{"compound": "SeIBr", "space_group": "Pna2_1, orthorhombic", "method": "the RPA on a reaction (on r2SCAN's orbitals)", "energy to liberate solid I (RPA) [eV per I atom]": -0.25}
{"compound": "Ca2SnI3", "space_group": "P3m1, trigonal", "system": "reaction: release_I", "method": "the RPA on a reaction (on r2SCAN's orbitals)", "energy to liberate solid I (RPA) [eV per I atom]": 2.08}